Simulation summary

Calculations on a sheet of In6TeSSe4 (+0.8% in-plane uniaxial strain perpendicular to the shortest lattice vector) with PBE yield an E$_{strain}$ of 0.176 meV per atom and an in-plane uniaxial stress (+ tensile, − compressive) of 0.362 N/m.